DFT results

Calculations on Ta3Cu2N [P4132, #213] with r²SCAN yield a bulk modulus B0 of 237 GPa.